When the (100) surface of Ba4PBiO (I4mm) (7.7 Å film) is calculated with DFT-LDA (remark: doubtful: it includes the strain energy of another functional's geometry), the surface energy σ is 0.78 J m⁻². When Pb₅S₂SeTe₂ (010) (Imm2, #44) (9.3-Å-thick slab) is calculated with DFT (r2SCAN), the surface energy σ is 0.22 J m⁻². When the (001) surface of RbTlAu2I4 (I222) (8.7 Å film) is calculated with PET-MAD-S 1.6 (machine-learned potential), the surface energy σ is 0.11 J m⁻². We ran DFT (PBEsol) on InO₃Sb (112̄0) (R3m, #160) (8.9-Å-thick slab) and found that its surface energy σ is 0.87 J m⁻². We ran r2SCAN+rVV10+SOC on ordered Ga₀.₅Al₀.₅As (112̄0) (P3̄m1, #164) (9.4-Å-thick slab) (remark: doubtful: it includes the strain energy of another functional's geometry) and found that its surface energy σ is 0.74 J m⁻². We ran PET-OMat-S (machine-learned potential) on Ca₄PSn (101) (P4/mmm, #123) (4.1-Å-thick slab) and found that its surface energy σ is 0.42 J m⁻². When MoNbW₂ (010) (Immm, #71) (6.7-Å-thick slab) is calculated with MACE-MPA-0 (machine-learned potential), the surface energy σ is 2.94 J m⁻². When InPd₂ (010) (Pnma, #62) (6.3-Å-thick slab) is calculated with r2SCAN+SOC, the surface energy σ is 1.33 J m⁻². We ran r2SCAN+D3(BJ)-ATM on CdMgSTe (112̄0) (R3m, #160) (10.8-Å-thick slab) and found that its surface energy σ is 0.40 J m⁻². We ran TM on Au₂Sb (0001) (P6₃/mmc, #194) (8.6-Å-thick slab) and found that its surface energy σ is 1.34 J m⁻². We ran DFT (PBEsol) on Ni₃O₆Tl (100) (C2/m, #12) (9.4-Å-thick slab) and found that its surface energy σ is 0.86 J m⁻². When the (110) surface of B2 ScPt (Pm-3m) (6.9 Å film) is calculated with rev-vdW-DF2 (remark: doubtful: it includes the strain energy of another functional's geometry), the surface energy σ is 1.44 J m⁻². We ran MACE-MPA-0 (machine-learned potential) on Ga₂IrTi₅ (100) (I4/mmm, #139) (11.3-Å-thick slab) and found that its surface energy σ is 1.66 J m⁻². When the (010) surface of MgZnS2 (Pnma) (3.7 Å film) is calculated with HISS (remark: doubtful: it includes the strain energy of another functional's geometry), the surface energy σ is 0.42 J m⁻². When the (110) surface of Ir2AuZn3 (P4/mmm) (8.7 Å film) is calculated with WC (remark: doubtful: it includes the strain energy of another functional's geometry), the surface energy σ is 1.75 J m⁻². When La₇Sr (010) (Immm, #71) (11.4-Å-thick slab) is calculated with MS1 (remark: doubtful: it includes the strain energy of another functional's geometry), the surface energy σ is 0.71 J m⁻².